Calculated properties

Compound & Space group & Case & Theory & Remark & Formation energy [eV per atom] \\
\hline
Sc2BiSe & R-3m & - & vdW-DF3-opt1 & doubtful: it includes the strain energy of another functional's geometry & -1.20 \\
Fe5 Si1 & P4/mmm & - & SevenNet-0 (machine-learned potential) & doubtful: it relaxed to a cell whose proportions differ from the given one's by over 8% & -0.19 \\
La2GaTe & Cmcm & - & r2SCAN+SOC & doubtful: it includes the strain energy of another functional's geometry & -1.25 \\
Ge1 Pd5 & C2/m & - & DFT (r2SCAN) & - & -0.32 \\
As2 N1 Ni2 Sr2 & C2/m & - & DFT (r2SCAN) & - & -0.77 \\
Cu1 Pt1 & I4₁/amd & - & PET-OMat-S (machine-learned potential) & - & -0.10 \\
Y2CuAs2 & P63/mmc & - & hybrid DFT (HSE06) & doubtful: it includes the strain energy of another functional's geometry & -1.38 \\
HfZrTiS6 & Cm & sheet, 1 layer & r2SCAN+D3(BJ) & - & -1.69 \\
Al1 As6 In6 Sb1 & R3m & - & DFT (r2SCAN) & - & -0.36 \\
Ag2 Au2 Bi1 In2 Sb1 & Amm2 & - & hybrid DFT (HSE06) & doubtful: it includes the strain energy of another functional's geometry & -0.03 \\
chalcopyrite lithium gallium ditelluride & I4̄2d & - & PET-MAD-S 1.6 (machine-learned potential) & - & -0.76 \\
Mo1 Sb1 Ti2 & P4/mmm & - & WC & doubtful: it includes the strain energy of another functional's geometry & -0.35 \\
K8 Na3 Tl13 & R3̄m & - & DFT-PBEsol & - & -0.15 \\
Hf2ZrFe & Cmc21 & - & SevenNet-0 (machine-learned potential) & - & -0.17 \\
Au1 Cu1 I6 Rb2 & I4/mmm & - & DFT-PBEsol & - & -0.84 \\
Nb1 Se5 & Cmcm & 2D sheet, 1-layer & rVV10 & - & -0.29 \\
Be1 Cu1 Ga1 Se4 Zn1 & I4̄ & - & hybrid DFT (HSE06) & - & -0.76 \\
Au4 Ge4 La3 Y1 & C2/m & - & hybrid DFT (HSE06) & doubtful: it includes the strain energy of another functional's geometry & -0.94 \\
Ag1 Au2 Sr1 Zn2 & P3̄m1 & - & DFT (r2SCAN) & - & -0.45 \\
Al1 O1 Zr6 & R3̄ & - & hybrid DFT (HSE06) & doubtful: it includes the strain energy of another functional's geometry & -0.80 \\
C1 S2 Sc4 Se1 & I4/mmm & - & r2SCAN+rVV10 & - & -1.79 \\
In2 N2 Sr1 & P6₃/mmc & - & PET-MAD-S 1.6+D3(BJ) (machine-learned potential) & - & -0.52 \\
P1 Sc1 Se1 & P4/nmm & - & DFT (r2SCAN) & doubtful: it relaxed to a cell whose proportions differ from the given one's by over 8% & -1.40 \\
Mo2 S1 Se1 Te4 W1 & Cm & - & r2SCAN+rVV10 & - & -0.42 \\
Al2 Co10 Mo2 Nb1 Ta1 & Imm2 & - & DFT (LDA) & doubtful: it includes the strain energy of another functional's geometry & -0.24 \\
Y3Sn7 & Cmmm & - & hybrid DFT (HSE06) & doubtful: it includes the strain energy of another functional's geometry & -0.59 \\
Ge1 Ni3 Se4 & I4̄2m & - & DFT-PBEsol & - & -0.22 \\
SrPb2C3O9 & C2 & - & MACE-MPA-0 (machine-learned potential) & - & -1.85 \\
Cl2 Cu3 S2 & I2₁3 & - & DFT-PBEsol & - & -0.23 \\
Al1 Au8 & I4/mmm & - & hybrid DFT (HSE06) & doubtful: it includes the strain energy of another functional's geometry & -0.10 \\
Ir2 Sb1 Y5 & I4/mcm & - & DFT-PBEsol & - & -0.82 \\
O11 Sr1 Ta4 & P6₃22 & - & MS0 & doubtful: it includes the strain energy of another functional's geometry & -3.08 \\